DFT results

compound & symmetry & system & functional & remark & hole mass (harmonic mean over directions) [m_e] \\
\hline
MgZn$_{6}$O$_{7}$ & C2/m, No. 12 & uniaxial strain ∥ [010]: +2.4% & r2SCAN & doubtful & 0.954 \\